{"compound": "Ba2N2C2S2ICl", "space_group": "#6", "method": "revPBE", "remark": "doubtful", "hole mass (harmonic mean over directions) [m_e]": 1.271}
{"compound": "TaTiSi4", "space_group": "#22", "system": "indium substituting for silicon (InSi) (10-fold site), on 1 of 24 sublattice sites", "method": "r2SCAN+SOC", "density of states within about 0.4 eV of the Fermi level [states/eV per atom]": 0.253}
{"compound": "ordered W0.5Mo0.5O3", "space_group": "#31", "system": "2D form, 2-layer", "method": "rev-vdW-DF2", "cleavage energy [J/m2]": 0.30}
{"compound": "Ag4CsSe3", "space_group": "#123", "system": "bromine substituting for selenium (BrSe) (4-fold site), on 1 of 12 sublattice sites", "method": "DFT-LDA", "substitution energy [eV]": -1.26}
{"compound": "TaTi (010) surface", "space_group": "#65", "system": "film thickness 18.6 Å", "method": "DFT (PBEsol)", "remark": "doubtful: it includes the strain energy of another functional's geometry", "surface energy [J/m2]": 2.24}
{"compound": "NbTaCN", "space_group": "#160", "system": "tungsten substituting for niobium (WNb), on 1 of 7 sublattice sites", "method": "r2SCAN meta-GGA", "density of states within about 0.4 eV of the Fermi level [states/eV per atom]": 0.270}
{"compound": "ordered GaSe0.5S0.5 (100) surface", "space_group": "#31", "system": "film thickness 9.3 Å", "method": "DFT (PBEsol)", "electron affinity [eV]": 4.00}
{"compound": "15R-SiC", "system": "germanium substituting for carbon (GeC) (site 1 of 5), on 1 of 20 sublattice sites", "expt.": "undoped SiC (15R, R3m): band gap = 3.0 eV (indirect)", "method": "B3LYP", "computed widest gap near the Fermi level [eV]": 1.534, "computed gap between filled and empty levels [eV]": 1.534}